DFT results

With r2SCAN meta-GGA, we obtain for Ba6Ni5O15 [R32, No. 155] a volume of 13.9 Å³ per atom.

Calculations on Co4Ni3Pt [Pmm2, No. 25] (under biaxial strain of +2% in the (010) plane) with HISS (remark: doubtful: the cells may be in different spin or electronic states, so their differences needn't come from the stated change) yield an average DOS within approximately ±0.2 eV of the Fermi level of 0.270 states/eV per atom, a DOS spin polarization near E_F of -25.96 % and a maximum local spin moment of 2.261 μ_B.

Calculations on AlMnRh2 [P4/mmm, No. 123] with r2SCAN meta-GGA yield an average DOS within approximately ±0.2 eV of the Fermi level of 0.492 states/eV per atom, an average v_F of 3.630 10⁵ m/s, a DOS spin polarization near E_F of 47.67 % and a maximum local spin moment of 3.865 μ_B.

Calculations on Zr3Ta5N6 [C2/m] with BEEF-vdW yield a heat of formation of -1.00 eV/atom.

With AM05, we obtain for AsCCo2Cr4 [P-3m1, No. 164] (lattice parameters set to Cr4Zn2CAs values) an average DOS within approximately ±0.2 eV of the Fermi level of 1.199 states/eV per atom and a maximum local spin moment of 0.000 μ_B.

Calculations on Cd6Zn [R-3] with DFT (PBEsol) yield a volume of 20.4 Å³ per atom.

With HISS, we obtain for Au4PdY [F-43m, No. 216] a computed band-gap energy of 0.00 eV.

With PBEsol+DMFT, we obtain for HfV2C2 [R-3m] (+1.5% uniaxial strain along [11-20]) a long-time d-shell moment in the paramagnet (maximum over sites) of 0.122 μ_B, a largest instantaneous d-shell magnetic moment of 1.758 μ_B and an effective mass enhancement of 1.201.

With r2SCAN meta-GGA, we obtain for EuCuAs [P4/nmm] (remark: doubtful: it includes the strain energy of another functional's geometry) an E − E(I41md) of 82.81 meV atom⁻¹.

Calculations on Pd6Ta7 [R-3m, No. 166] with MACE-MPA-0 (machine-learned potential) yield a heat of formation of -0.20 eV/atom.

With r2SCAN+SOC, we obtain for Ca2O6PtRu [C2/m, No. 12] an average DOS within approximately ±0.2 eV of the Fermi level of 0.090 states/eV per atom, a maximum local spin moment of 1.497 μ_B and a maximum absolute local orbital moment of 0.076 μ_B.

With r2SCAN meta-GGA, we obtain for LiNa2S4Sb [C2, No. 5] (remark: doubtful: it includes the strain energy of another functional's geometry) a heat of formation of -0.91 eV/atom.